Calculated properties

InGa4AlN6 (space group P3m1) by GGA-PBEsol => bulk modulus 178 GPa
Zr4InC2S (space group P-6m2) by GGA-PBEsol => bulk modulus 148 GPa
Zr3Si5 (space group P-62m) by MACE-MPA-0 (machine-learned potential) => bulk modulus 147 GPa
LaCu2Al3 (space group P6/mmm) by HSE12s => bulk modulus 89 GPa
YRh2NiB (space group P4/mmm) by GGA-PBEsol => bulk modulus 191 GPa
NbW3 (space group Immm) by HISS => bulk modulus 304 GPa
TiSnSe4 (space group P-3m1) by HSE06+D3(BJ) => bulk modulus 44 GPa
TiMoAlN (space group P-6m2) by PET-MAD-S 1.6 (machine-learned potential) => bulk modulus 170 GPa